Calculated properties

- Sc2InN (P63/mmc): LDA DOS near EF (about ±0.2 eV) 0.569 states/eV per atom
- Co2GaGe (Fm-3m): PBEsol DOS near EF (about ±0.2 eV) 0.409 states/eV per atom, mean carrier speed at the Fermi energy 4.619 10⁵ m/s, spin polarisation of the electronic states near the Fermi level 28.59 %, arithmetic mean of the Voigt and Reuss shear moduli 59.16 GPa, VRH-averaged elastic modulus E 160.9 GPa, elastic stiffness coefficient c11 269.9 GPa
- (100)-oriented rutile RuO2 surface, 8.9 Å film: r2SCAN (remark: doubtful: it includes the strain energy of another functional's geometry) surface energy 1.71 J/m²
- KBiSSe (R3m), neutral Se vacancy, 28-atom cell: HSE06 average outward displacement of the defect's nearest neighbors -0.040 Å, maximum displacement of a host atom from its unrelaxed position 0.403 Å
- CaCo2SiP (I4mm), Rh incorporated on the Co sublattice, 1 in 10: r2SCAN unit-cell edge length a 3.829 Å, unit-cell parameter c 9.795 Å, average nearest-neighbor distance at the 4-coordinate dopant site 2.323 Å, relative change in mean atomic volume 1.451 %
- Ga2Al3P5 (I-4m2), Ge substituting for P (site 1 of 3), 1 in 25: MS-B86bl (remark: doubtful: it includes the strain energy of another functional's geometry) substitution energy E_sub 2.38 eV
- La2CoPtO6 (P21/c), neutral La vacancy, 40-atom cell, from the pure elements: r2SCAN+rVV10 (remark: doubtful: it includes the strain energy of another functional's geometry) defect formation energy 10.30 eV
- La3MnFeSb3O14 (R-3m): r2SCAN V/N 13.3 Å3/atom
- IrCu2Al4 (Cmmm), neutral Cu vacancy, 28-atom cell: r2SCAN average outward displacement of the defect's nearest neighbors -0.036 Å, maximum displacement of a host atom from its unrelaxed position 0.137 Å
- (110)-oriented Pb4SnSe5 surface (C2/m), 8.1 Å film: HSE06 calculated minimum direct band gap 1.532 eV
- Ba2Ge2AsP3 (C2): PBEsol+D3(BJ) mixing energy relative to BaGeP2 and BaGeAs2 in the I-42d structure 1.315 meV per atom
- (010)-oriented W3Mo2Ni surface (Amm2), 8.1 Å film: HSE06 work function Φ 4.07 eV
- Hf3Co8Cu (R3m), neutral Co vacancy (site 2 of 4), 36-atom cell: r2SCAN DOS near EF (about ±0.4 eV) 0.834 states/eV per atom, spin polarisation of the electronic states near the Fermi level -46.36 %, total spin magnetic moment of the cell 27.55 Bohr magnetons, largest single-site spin moment (m_max) 1.627 Bohr magnetons
- Sr4FePtO8 (Cmmm): HSE06 largest single-site spin moment (m_max) 3.584 Bohr magnetons
- (100)-oriented AgNi2GaF8 surface (Cmmm), 10.0 Å film: r2SCAN largest single-site spin moment (m_max) 1.763 Bohr magnetons
- TiNb2WC2 (Pm), neutral C vacancy (next to 2 Nb, 1 Ti and 3 W), 24-atom cell: PBEsol DOS near EF (about ±0.4 eV) 0.669 states/eV per atom
- K3YbV2O8 (P-3m1): mTASK (remark: doubtful; 4f levels left out) calculated largest energy gap near the Fermi level 4.372 eV
- L10 NiPt (P4/mmm), Ir substituting for Pt, 1 in 16: PBEsol DOS near EF (about ±0.4 eV) 1.551 states/eV per atom, spin polarisation of the electronic states near the Fermi level -24.97 %, largest single-site spin moment (m_max) 0.644 Bohr magnetons
- Mg3Y3IrZn2 (P31m), neutral C interstitial defect, 27-atom cell, from the pure elements: r2SCAN+SOC (remark: doubtful: it includes the strain energy of another functional's geometry) defect formation energy 0.11 eV
- InAl5Sb6 (P3m1), Pb incorporated on the In sublattice, 1 in 4: HSE06 calculated energy gap between occupied and unoccupied states 0.000 eV
- VWSi4 (P4/mmm): LDA DOS near EF (about ±0.2 eV) 0.314 states/eV per atom
- SnGeO4 (C2/m): HSE12 calculated minimum direct band gap 4.762 eV
- TiVSn2S8 (P2/m), two-dimensional structure, 1 layer: r2SCAN+D3(BJ) cleavage energy Ecl 0.34 J/m²
- SrGa5 (P6/mmm): HSEsol calculated bandgap energy 0.00 eV
- (010)-oriented BaV2O6 surface (C2/m), 5.6 Å film: MS0 ionisation energy 7.32 eV
- (010)-oriented BiMnSe3 surface (P21/m), 7.3 Å film: HSE06 (remark: doubtful: it includes the strain energy of another functional's geometry) surface energy 0.24 J/m²
- Sr2Rh4InAs3 (P-4m2), neutral Rh vacancy (site 2 of 3), 30-atom cell, from the pure elements: HSE06 (remark: doubtful: it includes the strain energy of another functional's geometry) defect formation energy 1.69 eV
- akimotoite (MgSiO3) (R-3), Cu substituting for Si, 1 in 8: r2SCAN total spin magnetic moment of the cell 1 Bohr magnetons, largest single-site spin moment (m_max) 0.566 Bohr magnetons
- double perovskite Ca3TeO6, P incorporated on the O sublattice (site 2 of 3), 1 in 24: PBEsol total spin magnetic moment of the cell 1 Bohr magnetons, largest single-site spin moment (m_max) 0.417 Bohr magnetons
- (100)-oriented BeCd2SeTe2 surface (I-4m2), 10.6 Å film: HSE06 calculated minimum direct band gap 2.085 eV
- (110)-oriented HfTiNbPd surface (P4mm), 4.6 Å film: r2SCAN surface energy 1.94 J/m²
- AgCuFe2O4 (P-6m2): r2SCAN+rVV10 largest single-site spin moment (m_max) 4.053 Bohr magnetons